Crystal, Theory, "q(V) (Hirshfeld, reactant 1) [e]", r(H-Cl) for the reacting bond of reactant 2 [Å], Mayer bond order in reactant 2 of the H–Cl bond involved in the reaction
the gas-phase addition VOCl3 + HCl → V(OH)Cl4, ωB97X-D3(BJ), 0.45, 1.28, 0.99